Calculations on the neutral hydrogen interstitial in CuPdHf4 (space group P4/mmm) (54-atom cell) with r2SCAN yield a maximum host-atom displacement of 0.084 Å.

Calculations on the neutral hydrogen interstitial in Zn3PdRh2 (space group P4/mmm) (24-atom cell) with r2SCAN yield a maximum host-atom displacement of 0.095 Å.

With r2SCAN, we obtain for neutral interstitial palladium in ZnPd5Hf (space group P4/mmm) (28-atom cell) a maximum host-atom displacement of 0.110 Å.

Calculations on neutral interstitial barium in Ga4Zn3PtBa2 (space group P-4m2) (30-atom cell) with r2SCAN yield a maximum host-atom displacement of 2.744 Å.

With r2SCAN, we obtain for a neutral F interstitial in InGa3N4 (space group I-42m) (32-atom cell) a maximum host-atom displacement of 0.124 Å.

With r2SCAN, we obtain for neutral interstitial rubidium in AuRbC2 (space group P4/mmm) (32-atom cell) a maximum host-atom displacement of 0.827 Å.

With r2SCAN, we obtain for a neutral O interstitial in Tl2CO3 (space group C2/m) (36-atom cell) a maximum host-atom displacement of 0.317 Å.

With r2SCAN, we obtain for neutral interstitial magnesium in ZnAg5Mg (space group P4/mmm) (28-atom cell) a maximum host-atom displacement of 0.139 Å.

Calculations on the neutral carbon interstitial in AlPtLu (space group Pnma) (24-atom cell) with r2SCAN yield a maximum host-atom displacement of 0.192 Å.

With r2SCAN, we obtain for neutral interstitial sulfur in ZnCd2S3 (space group Pmn2_1) (24-atom cell) a maximum host-atom displacement of 0.916 Å.

Calculations on the neutral nitrogen interstitial in Al2LaSi2 (space group P-3m1) (45-atom cell) with r2SCAN yield a maximum host-atom displacement of 0.292 Å.

Calculations on neutral interstitial nickel in NiTaTe2 (space group Pmna) (32-atom cell) with r2SCAN+rVV10 yield a maximum host-atom displacement of 0.334 Å.

Calculations on the neutral copper interstitial in Rb2Cs2OBr2 (space group I4/mmm) (35-atom cell) with r2SCAN yield a maximum host-atom displacement of 1.116 Å.

Calculations on the neutral carbon interstitial in W5Nb11 (space group Pm-3m) (32-atom cell) with r2SCAN yield a maximum host-atom displacement of 0.347 Å.

Calculations on a neutral La interstitial in La3Rh4Ga2 (space group C2/m) (27-atom cell) with r2SCAN yield a maximum host-atom displacement of 1.172 Å.

With r2SCAN, we obtain for a neutral B interstitial in Mo8Ga40Ge (space group R-3) (49-atom cell) a maximum host-atom displacement of 0.440 Å.

With r2SCAN, we obtain for the neutral carbon interstitial in CuAu5Mn (space group P4/mmm) (28-atom cell) a maximum host-atom displacement of 0.233 Å.

Calculations on the neutral fluorine interstitial in PbScIO6 (space group P312) (27-atom cell) with r2SCAN yield a maximum host-atom displacement of 0.563 Å.

Calculations on a neutral boron-site vacancy (9-fold site) in RuTaB (space group Pmma) (36-atom cell) with r2SCAN yield a maximum host-atom displacement of 0.082 Å.

With r2SCAN, we obtain for neutral interstitial tellurium in Cd6Se5Te (space group Pmm2) (24-atom cell) a maximum host-atom displacement of 1.266 Å.

Calculations on a neutral silicon-site vacancy (site 12 of 13) in ordered Sn0.1875Si0.8125 (space group Cm) (48-atom cell) with PBEsol yield a maximum host-atom displacement of 2.050 Å.

Calculations on a neutral O vacancy in scheelite-type ScVO4 (space group I41/a) (24-atom cell) with r2SCAN yield a maximum host-atom displacement of 0.606 Å.

Calculations on a neutral Cd interstitial in CsCd4P3 (space group P4/mmm) (32-atom cell) with r2SCAN yield a maximum host-atom displacement of 0.341 Å.

With r2SCAN+D3(BJ), we obtain for the neutral copper interstitial in W3TaS7Se (space group Pm) (24-atom cell) a maximum host-atom displacement of 0.101 Å.

With r2SCAN, we obtain for a neutral B vacancy in Al6BAs7 (space group R3m) (56-atom cell) a maximum host-atom displacement of 0.423 Å.

Calculations on a neutral Mo-on-Cr antisite (14-fold site) in Ta3Mo2Cr3N4 (space group P4mm) (48-atom cell) with r2SCAN yield a maximum host-atom displacement of 0.070 Å.

With r2SCAN, we obtain for a neutral Al vacancy (site 4 of 4) in Ga2Al4N3P3 (space group Cm) (48-atom cell) a maximum host-atom displacement of 0.544 Å.

Calculations on the neutral oxygen interstitial in Al2InMgSr (space group Imm2) (25-atom cell) with r2SCAN yield a maximum host-atom displacement of 0.238 Å.

With r2SCAN, we obtain for neutral interstitial hafnium in HfCuTlSe3 (space group Cmcm) (36-atom cell) a maximum host-atom displacement of 1.208 Å.

With r2SCAN, we obtain for the neutral hydrogen interstitial in OsScGe (space group P-62m) (27-atom cell) a maximum host-atom displacement of 0.079 Å.

Calculations on a neutral Mn interstitial in MnI4 (space group P-1) (30-atom cell) with rVV10 yield a maximum host-atom displacement of 0.188 Å.

With r2SCAN, we obtain for a neutral Ca interstitial in BaCaGa (space group P4/nmm) (24-atom cell) a maximum host-atom displacement of 0.495 Å.